crystal  symmetry  functional  remark  result
Y3Cu2Au  #164  DFT (r2SCAN)  -  imaginary part of the interband dielectric function at 3 eV 6.7; imaginary part of the interband dielectric function at 5 eV 7.4
CaAu6Al3  P1  DFT (r2SCAN)  -  imaginary part of the interband dielectric function at 3 eV 8.6; imaginary part of the interband dielectric function at 5 eV 4.7
NaPaSe2S  #63  r2SCAN+SOC  -  hole-band spin splitting 0.00 meV; VB spin-splitting coefficient α 0.00 eV Å; SOC-induced conduction-band spin splitting 0.00 meV; spin-splitting strength α in the conduction band 0.00 eV Å
Co3(AsO4)2  I-4  hybrid DFT (HSE06)  -  calculated band-gap energy 3.47 eV
BaSr2Sb2  P-3m1  r2SCAN+rVV10  -  first-order pressure coefficient of the electronic gap -136 meV/GPa; calculated band gap volume deformation potential 3.17 eV; calculated direct-gap volume deformation potential a_V -1.16 eV; bulk modulus 23.3 GPa
C14H12ClNO  #7  r2SCAN+rVV10  -  d_NN(H–O) 1.02 Å; d_NN(C–H) 1.08 Å; d_NN(C–N) 1.29 Å; d_NN(C–O) 1.34 Å; C–C nearest-neighbor distance 1.38 Å; d_NN(C–Cl) 1.74 Å
Au2GeTe3  Imm2  r2SCAN+rVV10  metallic, and in good metals electrons carry most of the heat  ratio of bulk modulus to shear modulus 3.63; longitudinal speed of sound 3.17 km s⁻¹; transverse acoustic velocity 1.42 km s⁻¹; v_m 1.60 km s⁻¹; Debye temperature (Θ_D) 154 K; minimum lattice thermal conductivity κ_min 0.35 W/mK
NdSm2Tb5  #55  DFT (r2SCAN)  -  number of electrons per f.u. not assigned to any atom 0.02
ScCrI6  #162  r2SCAN+U+rVV10  -  energy separation to the next valence band of the same spin 0.08 eV
BaCrIO6  P312  DFT (r2SCAN)  -  magnitude of e²qQ/h at the Cr site 5.87 MHz; highest-frequency Cr NQR line 2.94 MHz; electric field gradient V_zz at I 2.96 ×10²¹ V/m²; EFG asymmetry parameter η at the I site 0.12; magnitude of e²qQ/h at the I site 49.2 MHz; highest-frequency I NQR line 14.7 MHz
ScZnGe  #194  DFT (r2SCAN)  -  electric field gradient V_zz at Zn 1.77 ×10²¹ V/m²; EFG asymmetry parameter η at the Zn site 0.00; magnitude of e²qQ/h at the Zn site 5.23 MHz; highest-frequency Zn NQR line 1.57 MHz; electric field gradient V_zz at Ge -0.63 ×10²¹ V/m²; EFG asymmetry parameter η at the Ge site 0.00
CaAl3  Pmmn  DFT (r2SCAN)  -  formation energy from the elements -0.22 eV/atom